1. 3C-silicon carbide, +1% uniaxial strain parallel to [110]: DFT (PBE) hole effective mass (harmonic mean over directions) 0.491 m₀; vs experimental value: unstrained SiC (3C, F-43m): hole mass = 0.45 m_e
2. zinc-blende GaP in F-43m, +1.5% biaxial strain in the (001) plane, other dimensions held: DFT (PBE) hole effective mass (harmonic mean over directions) 0.199 m₀; vs experimental value: unstrained GaP (zincblende, F-43m): hole mass = 0.62 m_e
3. zinc-blende boron phosphide, -4.5% equibiaxial strain in (111): WC hole effective mass (harmonic mean over directions) 0.285 m₀
4. ceria (CeO2) in Fm-3m, +0.75% biaxial strain in the (001) plane: DFT (PBEsol) (remark: doubtful) hole effective mass (harmonic mean over directions) 1.371 m₀
5. HgBeS2 in R3m, uniaxial [0001] strain of +3.6%, laterally clamped: DFT (PBE) hole effective mass (harmonic mean over directions) 0.317 m₀
6. cubic lithium antimonide: PBEsol+D3 hole effective mass (harmonic mean over directions) 0.267 m₀
7. Ba2AsCl in R-3m: DFT (PBEsol) (remark: doubtful) hole effective mass (harmonic mean over directions) 1.160 m₀
8. argutite (germanium dioxide), at a pressure of 12 GPa: r2SCAN+D3(BJ) hole effective mass (harmonic mean over directions) 1.242 m₀
9. AlGaScN3 in I4mm: DFT (PBEsol) hole effective mass (harmonic mean over directions) 0.311 m₀, isotropic shear modulus μ (Hill approximation) 155.7 GPa, E_VRH 378.9 GPa, elastic constant C11 446.4 GPa, elastic constant C12 51.36 GPa
10. AlGa2PSb2 in I-4m2, in the Ga2AlPAs2 lattice: DFT (PBEsol) hole effective mass (harmonic mean over directions) 0.182 m₀
11. Na2HgO2 in I4/mmm, -1.5% biaxial strain in the (001) plane: PBE+D3 (remark: doubtful) hole effective mass (harmonic mean over directions) 1.887 m₀
12. vacancy-ordered double perovskite Cs2SnCl6 in Fm-3m, -1% biaxial strain in the (001) plane: DFT (PBEsol) (remark: doubtful) hole effective mass (harmonic mean over directions) 1.572 m₀
13. B2AsSb in R3m: DFT-LDA hole effective mass (harmonic mean over directions) 0.227 m₀
14. NaSbN2 in R-3m: DFT (PBEsol) hole effective mass (harmonic mean over directions) 1.733 m₀
15. AlBN2 in P3m1, -0.75% uniaxial strain along [1-100]: DFT (r2SCAN) hole effective mass (harmonic mean over directions) 0.807 m₀
16. Al2GaP2As in I-4m2: PBE+D3 hole effective mass (harmonic mean over directions) 0.259 m₀
17. lead titanate (PbTiO3) in P4mm: DFT (PBEsol) hole effective mass (harmonic mean over directions) 0.468 m₀, isotropic shear modulus μ (Hill approximation) 47.76 GPa, E_VRH 120.7 GPa, elastic constant C11 255.1 GPa, elastic constant C12 109.1 GPa; vs experimental value: Young's modulus = 81 GPa (298 K), C11 = 237 GPa (tetragonal), C12 = 90 GPa (tetragonal)
18. zinc-blende aluminum phosphide: DFT (PBEsol) hole effective mass (harmonic mean over directions) 0.343 m₀
19. Al2PSb in P-4m2: DFT (PBEsol) hole effective mass (harmonic mean over directions) 0.234 m₀, isotropic shear modulus μ (Hill approximation) 35.98 GPa, E_VRH 91.65 GPa, elastic constant C11 123.6 GPa, elastic constant C12 28.74 GPa
20. wurtzite beryllium oxide, at a pressure of 12 GPa: PW91 hole effective mass (harmonic mean over directions) 1.052 m₀
21. zinc-blende ZnS in F-43m, +1.6% equibiaxial strain in (001): DFT (PBE) hole effective mass (harmonic mean over directions) 0.369 m₀; vs experimental value: unstrained ZnS (zincblende, F-43m): hole mass = 0.59 m_e (300 K)
22. rock-salt CaS in Fm-3m, at 3 GPa: DFT (r2SCAN) hole effective mass (harmonic mean over directions) 0.493 m₀
23. Ag3KBr4 in Pm-3m: DFT (PBE) hole effective mass (harmonic mean over directions) 0.732 m₀, isotropic shear modulus μ (Hill approximation) 9.05 GPa, E_VRH 24.58 GPa, maximum phonon frequency at Γ (simulation cell) 206.6 cm-1, Poisson's ratio (Hill) 0.359, polycrystalline longitudinal sound velocity 2.821 km/s
24. zinc silicon nitride (ZnSiN2) in R-3m: DFT (PBEsol) hole effective mass (harmonic mean over directions) 0.666 m₀, isotropic shear modulus μ (Hill approximation) 126.9 GPa, E_VRH 326.1 GPa, elastic constant C11 547.8 GPa, elastic constant C12 133.6 GPa
25. Al3NP2 in P3m1: DFT (r2SCAN) hole effective mass (harmonic mean over directions) 0.397 m₀
26. BAl2As2Sb in I-4m2: DFT (PBE) (remark: doubtful: the gap is so narrow that the bands may be inverted) hole effective mass (harmonic mean over directions) 0.336 m₀
27. Ca2PCl in R-3m: WC hole effective mass (harmonic mean over directions) 0.697 m₀
28. half-Heusler NiHfSi: DFT (PBEsol) hole effective mass (harmonic mean over directions) 0.711 m₀, isotropic shear modulus μ (Hill approximation) 95.02 GPa, E_VRH 239.8 GPa, elastic constant C11 295.4 GPa, elastic constant C12 104.3 GPa
29. zinc-blende cadmium selenide in F-43m, +0.5% equibiaxial strain in (001): DFT (PBEsol) hole effective mass (harmonic mean over directions) 0.127 m₀, isotropic shear modulus μ (Hill approximation) 15.46 GPa, E_VRH 42.08 GPa, strain energy per atom 0.146 meV per atom, average in-plane normal stress (+ tensile, − compressive) 0.196 GPa; vs experimental value: CdSe (F-43m): Young's modulus = 53 GPa (film, on GaSb (211)B substrate, nanoindentation); unstrained CdSe (P63mc): hole mass = 0.6 m_e (density-of-states), shear modulus = 15.3 GPa
30. ScYN2 in P3m1: DFT (PBEsol) hole effective mass (harmonic mean over directions) 0.433 m₀, isotropic shear modulus μ (Hill approximation) 50.91 GPa, E_VRH 136.4 GPa, elastic constant C11 193.9 GPa, elastic constant C12 150.3 GPa
31. zinc-blende copper(I) chloride in F-43m: DFT (PBE) hole effective mass (harmonic mean over directions) 0.759 m₀; vs experimental value: hole mass = 2 m_e
32. lanthanum oxytelluride (La2O2Te) in I4/mmm: DFT (PBEsol) (remark: doubtful) hole effective mass (harmonic mean over directions) 0.490 m₀